HfNi4 [I4/m, no. 87]
functional: MACE-MPA-0 (machine-learned potential)
ΔHf: -0.33 eV per atom